With r2SCAN, we obtain for Sn$_3$Sc$_4$Y$_2$O$_2$ [I4/mmm, #139] a shortest Sc–O distance of 2.21 Å, a shortest Y–O distance of 2.42 Å, a shortest Sc–Sn distance of 2.95 Å and a shortest Y–Sn distance of 3.13 Å.
With r2SCAN, we obtain for MoTi$_2$Ge$_2$ [P4/mbm, #127] a NN Ge–Ge separation of 2.49 Å, a shortest Ti–Ge distance of 2.55 Å and a shortest Mo–Ge distance of 2.59 Å.
With r2SCAN, we obtain for EuPdIn [Pnma] a shortest Pd–In distance of 2.82 Å and a shortest Eu–Pd distance of 3.10 Å.
With r2SCAN+rVV10, we obtain for InYNa$_2$Br$_6$ [R3, #146] a shortest Y–Br distance of 2.79 Å, a shortest Na–Br distance of 2.89 Å and a shortest In–Br distance of 3.15 Å.